Computed values

Calculations on the protonolysis of SiCl(CH₃)₂(N(CH₃)₂) by HCl in the gas phase, yielding SiCl₂(CH₃)(N(CH₃)₂) and CH₄ with ωB97X-D3(BJ) yield a r(Si–Cl) for the bond formed in the first product of 2.07 angstrom, a Mayer's bond order for the new silicon-chlorine bond in the first-listed product of 1.16, a Hirshfeld stockholder charge on the first product's silicon atom of 0.39 e, a newly formed H–C bond distance in product 2 of 1.10 angstrom and a Mayer bond order (MBO) of the newly formed H–C bond in the second product of 1.00.

With ωB97X-D3(BJ), we obtain for the gas-phase oxidative addition Cu(hfac) + SiH2Cl2 → Cu(SiH2Cl)(hfac)Cl (hfac: hexafluoroacetylacetonate) (remark: a species has a lower, rearranged form; a species is a high-lying triplet, not what would really form) a Si–Cl distance in the product (broken bond) of 3.45 angstrom, a Si-Cl Mayer BO (cleaved bond, product) of 0.06, a d(Cu–Si) of the new bond in the product of 2.74 angstrom, a Cu–Si Mayer bond order in the product (new bond) of 0.30, a d(Cu–Cl) of the new bond in the product of 2.12 angstrom and a Cu–Cl Mayer bond order in the product (new bond) of 1.06.